First-principles data

When GaAlN2 (P3m1) is calculated with GGA-PBE (remark: doubtful: it includes the strain energy of another functional's geometry), the E_f is -0.93 eV per atom.
We ran MACE-MPA-0+D3(BJ) (machine-learned potential) on rhombohedral Cu₂Li₇N₃ (R3̄m) and found that its VRH shear modulus G is 44.14 GPa, its isotropic Young's modulus in the Voigt–Reuss–Hill (VRH) scheme is 112.1 GPa, its C11 is 139.3 GPa, its C12 is 37.34 GPa, its C13 is 20.08 GPa and its C33 is 338.4 GPa.
When monoclinic Ge₂N₈Si₃Zr (Pm) is calculated with MACE-MPA-0 (machine-learned potential), the lowest zone-center optical phonon frequency (negative if imaginary) is 54.85 1/cm.
When orthorhombic GeNiPtSi (Pmc2₁) ((001)-plane biaxial strain: +0.5%) is calculated with GGA-PBEsol, the density of states N(E) averaged over approximately EF ± 0.2 eV is 0.262 states/eV per atom, the strain energy per atom is 0.550 meV atom⁻¹ and the ⟨σ∥⟩ (tension positive) is 1.188 GPa.
We ran r²SCAN on trigonal AlAs₂In₂Sb (P3m1) ((0001)-plane biaxial strain: -1.6%) and found that its lowest zone-center optical phonon frequency (negative if imaginary) is 33.95 1/cm.
We ran GGA-PBE on tetragonal GeSb (germanium antimonide) (P4/mmm) and found that its crystal density is 6.366 g/cm3, its nearest-neighbor distance averaged over all atoms is 2.920 Å, its unit-cell edge length a is 2.947 Å, its unit cell dimension c is 5.840 Å and its d_min(Ge–any atom) is 2.920 Å.
When monoclinic Cr₂S₄Ti (C2/m) (under uniaxial strain of +2% in the [001] direction, other dimensions fixed) is calculated with GGA-PBEsol, the nearest-neighbor distance averaged over all atoms is 2.374 Å, the d_min(S–first shell) is 2.332 Å and the longest S–neighbour distance in the first coordination sphere is 2.466 Å.
When Mo2CoNi (Pmmm) is calculated with PET-OMat-S (machine-learned potential) (remark: without LO-TO splitting), the top zone-centre optical mode is 238 1/cm.